DFT results

| compound | case | theory | remark | result |
|---|---|---|---|---|
| wet-etch step in which aqueous HF2⁻ with NH4⁺ cleaves the Ge-Ge bond of Ge(GeH3)(OH)2-GeH3 (cluster model of Ge) | with 3 extra waters treated explicitly, 1 mol L⁻¹ preassembled etchant, via an associative path other than the lowest path identified | LC-ωPBE-D3(BJ)/SMD//B3LYP-D4 | this method missed its lab check; ωB97M-V's barriers for Ge and SiGe are far above those from measured etch rates | effective activation Gibbs energy at 25 °C (maximum rise above the lowest preceding minimum, reactants included) 145.0 kJ mol⁻¹ |
| breaking of the Si-N bond by F⁻(aq) in silicon nitride modeled as the cluster Si(OH)3-NHSiH3 | no further explicit waters, etchant at 1 mol/L, an alternative to the lowest path found, associative path | DLPNO-CCSD(T)/CBS//B3LYP-D4 plus ωB97M-V/SMD solvation | this method missed its lab check; with so few waters the separated reactants lie too high, so the etchant seems too reactive; ωB97M-V's Si-N barriers are far below those from measured etch rates | effective activation Gibbs energy at 25 °C (maximum rise above the lowest preceding minimum, reactants included) 109.6 kJ mol⁻¹ |
| Si–N bond cleavage in the silicon nitride cluster model SiF3-N(SiH3)2 by HF with H3PO4 in aqueous solution | with 3 extra waters treated explicitly, 1 mol L⁻¹ preassembled etchant, via an associative path other than the lowest path identified | LC-ωPBE-D3(BJ)/SMD//B3LYP-D4 | this method missed its lab check; ωB97M-V's Si-N barriers are far below those from measured etch rates | effective activation Gibbs energy at 25 °C (maximum rise above the lowest preceding minimum, reactants included) 51.4 kJ mol⁻¹ |
| the aqueous cleavage of the Ge-Ge bond of GeH2(GeH3)-GeH3 (a cluster model of germanium) by water | 3 further explicit waters, in pure water, an alternative to the lowest path found, direct path with no adduct | r²SCAN-D4/SMD//B3LYP-D4 | this method missed its lab check; the vibrations don't confirm a saddle; ωB97M-V's barriers for Ge and SiGe are far above those from measured etch rates | effective activation Gibbs energy at 25 °C (maximum rise above the lowest preceding minimum, reactants included) 165.3 kJ mol⁻¹ |
| wet-etch step in which aqueous F⁻ breaks the Ge-O bond of the GeO2 cluster model Ge(OGeH3)(OH)2-OGeH3 | 3 additional explicit H₂O, etchant at 1 mol L⁻¹, associative reaction path | ωB97M-V/SMD//B3LYP-D4 | this method missed its lab check | effective activation Gibbs energy at 25 °C (maximum rise above the lowest preceding minimum, reactants included) 71.3 kJ mol⁻¹; log10 of the reaction rate per bond in 1/s from the Eyring equation at 25 °C with 1 M etchant 0.3; Eyring log(k_2/M⁻¹ s⁻¹) per bond at 25 °C and infinite dilution 0.3 |
| cleavage of the Si–O bond by aqueous HF2⁻ in the Si(OH)3-OSiH3 cluster model of SiO2 | 3 additional explicit H₂O, etchant at 1 mol L⁻¹, associative reaction path | r²SCAN-D4/SMD//B3LYP-D4 | this method missed its lab check | effective activation Gibbs energy at 25 °C (maximum rise above the lowest preceding minimum, reactants included) 34.9 kJ mol⁻¹; log10 of the reaction rate per bond in 1/s from the Eyring equation at 25 °C with 1 M etchant 6.7 |
| the aqueous oxidation of the Ge-Ge bond of GeH(SiH3)2-GeH3 (a cluster model of SiGe) by HO2⁻ | 3 further explicit waters, etchant at 1 mol/L, multistep oxidation | ωB97M-V/SMD//B3LYP-D4 | this method missed its lab check; ωB97M-V's barriers for Ge and SiGe are far above those from measured etch rates | effective activation Gibbs energy at 25 °C (maximum rise above the lowest preceding minimum, reactants included) 115.7 kJ mol⁻¹; log10 of the reaction rate per bond in 1/s from the Eyring equation at 25 °C with 1 M etchant -7.5; Eyring log(k_2/M⁻¹ s⁻¹) per bond at 25 °C and infinite dilution -7.5 |
| aqueous cleavage of the Si-Ge bond of Si(OSiH3)2(GeH3)-GeH3 (a cluster model of SiGe under its native oxide) by F⁻ | 3 additional explicit H₂O, etchant at 1 mol L⁻¹, associative reaction path | ωB97M-V/C-PCM//B3LYP-D4 | this method missed its lab check; rough, as its top isn't a saddle; ωB97M-V's barriers for Ge and SiGe are far above those from measured etch rates | effective activation Gibbs energy at 25 °C (maximum rise above the lowest preceding minimum, reactants included) 50.3 kJ mol⁻¹; log10 of the reaction rate per bond in 1/s from the Eyring equation at 25 °C with 1 M etchant 4.0 |